DFT results

tetragonal HfGeO4 (100) (space group P4/nbm) (12.7-Å-thick slab) was studied in r²SCAN+D3(BJ)-ATM, where its valence band maximum below the vacuum level equals 7.86 eV.

Within rVV10, a 2D form of orthorhombic ordered Sn0.5Ge0.5Te (space group Pmc21) (thickness 1 layer) (remark: doubtful) is found to have a valence band maximum below the vacuum level of 4.34 eV.

The (11-20) surface of K6AsBi (space group P-6m2) (5.9 Å film) was studied in HSE06, where its valence band maximum below the vacuum level equals 2.09 eV.

tetragonal ordered In0.2Al0.8Sb (100) (space group I-4m2) (8.8-Å-thick slab) was studied in HISS+SOC, where its valence band maximum below the vacuum level equals 5.30 eV.

orthorhombic Ca3CrN3 (001) (space group Cmcm) (12.5-Å-thick slab) was studied in r2SCAN, where its valence band maximum below the vacuum level equals 3.09 eV.

cubic NaLi2Sb (110) (space group Fm-3m) (7.2-Å-thick slab) was studied in HISS+SOC, where its valence band maximum below the vacuum level equals 4.17 eV.

Within HSE06, the (100) surface of Hg5S2Te3 (space group I-4m2) (8.9 Å film) (remark: doubtful: the cells may differ in a second way, such as a distortion that only some of them made, so their differences needn't come from the stated change) is found to have a valence band maximum below the vacuum level of 5.47 eV.

Within HSE06, a (11-20) thin film of HgZn2S3 (≈8-Å-thick layer with the outermost S substituted by Te, indices in the ordered crystal's lattice basis) is found to have a valence band maximum below the vacuum level of 6.17 eV.

Within PBEsol+D3(BJ), monoclinic Ga2AlP2Sb (010) (space group Cm) (6.0-Å-thick slab) is found to have a valence band maximum below the vacuum level of 5.25 eV.

tetragonal Rb2NbO3F (100) (space group I4mm) (10.0-Å-thick slab) was studied in r²SCAN+D3(BJ), where its valence band maximum below the vacuum level equals 3.73 eV.

Within r²SCAN+D3(BJ), orthorhombic YSc2N3 (100) (space group Cmcm) (17.1-Å-thick slab) is found to have a valence band maximum below the vacuum level of 3.47 eV.

Within WC, monoclinic Cd2ZnTe3 (010) (space group Cc) (20.2-Å-thick slab) is found to have a valence band maximum below the vacuum level of 5.25 eV.

monoclinic Cu2HfSe3 (110) (space group C2/m) (3.7-Å-thick slab) was studied in PBEsol, where its valence band maximum below the vacuum level equals 5.43 eV.

Within r2SCAN, trigonal RaCd2As2 (11-20) (space group P-3m1) (9.1-Å-thick slab) is found to have a valence band maximum below the vacuum level of 3.82 eV.

Within HSEsol, the (001) surface of PbCdOCl2 (space group P21/c) (8.9 Å film) is found to have a valence band maximum below the vacuum level of 7.47 eV.

monoclinic GaI2 (100) (space group C2) (12.4-Å-thick slab) was studied in PBEsol, where its valence band maximum below the vacuum level equals 6.28 eV.